Fe₂MgBa₃O₉ in P-3m1, trigonal, neutral vacant Fe site (Va(Fe)), 30-atom host supercell / GGA-PBEsol / total spin moment per cell 2 μ_B / max. atomic spin moment m_s 2.096 μ_B
SnFe₃Hf₂ in P6₃/mmc, hexagonal, neutral vacant Hf site (Va(Hf)), 36-atom host supercell / GGA-PBEsol (remark: doubtful) / total spin moment per cell 23.94 μ_B